Crystal & Symmetry & Case & Theory & Remark & Result \\
\hline
MgLa2Cu3Zn4 & No. 115 & neutral Cu on the Zn site (site 3 of 3), 30-atom host supercell & r2SCAN & doubtful: the cells may differ in a second way, such as a distortion that only some of them made, so their differences needn't come from the stated change & density of states within about 0.4 eV of the Fermi level 0.658 states/eV per atom \\
HfZr2Se3Te3 & - & 2D form & r2SCAN+SOC & - & density of states within about 0.4 eV of the Fermi level 0.170 states/eV per atom \\
V2W3C2N3 & No. 156 & S substituting for N (next to 6 W), 1 out of 12 & PBEsol & - & density of states within about 0.4 eV of the Fermi level 0.292 states/eV per atom \\
Na2PdNiO4 & No. 10 & Cu substituting for Pd, 25% Cu substitution & HSE06 & - & density of states within about 0.4 eV of the Fermi level 0.056 states/eV per atom; spin polarisation near the Fermi level 99.95 %; net spin moment of the cell 9 μB; largest spin moment on one atom 1.620 μB \\
Fe2Pt & No. 227 & Ag substituting for Pt, 1 out of 8 & PBEsol & - & density of states within about 0.4 eV of the Fermi level 0.883 states/eV per atom; spin polarisation near the Fermi level -7.22 %; net spin moment of the cell 39.14 μB; largest spin moment on one atom 2.255 μB \\
wolfram & - & Ta at a substitutional site, 1 out of 32 & r2SCAN & - & density of states within about 0.4 eV of the Fermi level 0.430 states/eV per atom \\
Al2Mo4W & No. 160 & - & HSEsol & - & density of states within about 0.4 eV of the Fermi level 0.556 states/eV per atom; energy of mixing from Al2W5 and Al2Mo5 in the R-3m structure -19.77 meV/atom \\
Ru5Rh & C2/m & - & TM & - & density of states within about 0.4 eV of the Fermi level 0.892 states/eV per atom \\